formula	space group	system	method	remark	isotropic ⁹⁹Tc hyperfine coupling a [MHz]	axial ⁹⁹Tc hyperfine coupling b (A∥ = a + 2b) [MHz]
diamond cubic Si	-	Tc interstitial (Tc$_{i}$), charge 0, spin 1/2, about D2d symmetry, nucleus: Tc with 10 Si at 2.43 to 2.74 Å, part of the defect and with the most spin	r²SCAN on HSE06 geometries	transition-metal guests' couplings missed their lab check; sensitive to the k-mesh; the orbital term is left out, and may be large	-199	-46.4
InGaZnO4	P2/m	Tc on Ga's site, Ga and Zn ordered in rows, charge +2, spin 1, about Cs symmetry, nucleus: Tc with 5 O at 1.78 to 2.10 Å, part of the defect and with the most spin	PBEsol on HSE06 geometries	transition-metal guests' couplings missed their lab check; the orbital term is left out, and may be large	-214	60.2